Computed values

Q: What does DFT (r2SCAN) give for HfRu2B2 (I4/mmm) (remark: without LO-TO splitting)?
A: The highest optical phonon frequency at Γ is 500 cm^-1.

Q: What does DFT-PBEsol give for La5Ag (P4/mmm) (+3% biaxial strain in the (110) plane) (remark: without LO-TO splitting)?
A: The highest optical phonon frequency at Γ is 104 cm^-1.